Simulation summary

crystal, space group, system, functional, remark, heat of formation [eV per atom], measured
Zr3S5Se, No. 156, -, PET-OMAD-S+D3(BJ) (machine-learned potential), -, -1.6, -
Sn2S3Se, -, nanosheet, DFT (PBEsol), -, -0.4, -
VTl2KF6, No. 2, -, PBE+U, -, -2.8, -
MgMnGe2O6, C2/c, -, PBE+U, -, -2.3, -
TiZrPb2O6, No. 25, -, rVV10, doubtful: it includes the strain energy of another functional's geometry, -2.6, -
Sn2NiCuAg4, No. 6, -, r2SCAN meta-GGA, doubtful: it includes the strain energy of another functional's geometry, 0.1, -
Ni3CoZr4Si4, No. 6, -, MACE-MPA-0 (machine-learned potential), -, -0.9, -
Ga8Se7S, Pm, -, rev-vdW-DF2, -, -0.6, -
InTe, Pnnm, -, DFT (PBE), -, -0.3, InTe (I4/mcm): formation enthalpy = -17.2 kcal/mol (298 K)
VSi3, No. 223, -, DFT (PBE), doubtful: it includes the strain energy of another functional's geometry, 0.0, -
NbWSe2Te2, No. 156, -, vdW-DF2, doubtful: it includes the strain energy of another functional's geometry, -0.3, -
Fe2Pt3Ni3, P4mm, -, DFT (PBE), doubtful: it includes the strain energy of another functional's geometry, -0.1, -
CuCo, No. 129, -, DFT (PBE), -, 0.1, -
Al4TeSeO2, Fmm2, -, DFT (PBE), -, -0.9, -
GeSe, No. 194, -, DFT-LDA, -, -0.2, "GeSe (Pnma): formation enthalpy = -50.3 kJ/mol, or -0.261 eV/atom (298.15 K, fluorine combustion calorimetry)"
ScBAl2N4, No. 111, -, DFT (PBE), -, -1.1, -
Ga4Al3P7, R3m, R3m order with 14% unlike pairs, DFT (PBE), -, -0.5, -
VHfTaC3, P-3m1, P-3m1 order with 17% unlike pairs, PET-OMAD-S (machine-learned potential), -, -0.7, -
Ir2PtNiSi4, Amm2, -, DFT (PBE), doubtful: it includes the strain energy of another functional's geometry, -0.5, -
CdMgAsCl, No. 187, -, DFT (PBE), doubtful: it includes the strain energy of another functional's geometry, -0.7, -
Al5Cu4Ni, No. 12, -, PET-OMat-S (machine-learned potential), -, -0.3, -
Ge2BiSb3Te4Se4, No. 8, -, DFT (PBE), doubtful: it includes the strain energy of another functional's geometry, -0.1, -
La2Ag2ZnSn, Pc, -, PET-OMat-S (machine-learned potential), -, -0.4, -
Sn2WZrS4, No. 187, -, rev-vdW-DF2, -, -0.9, -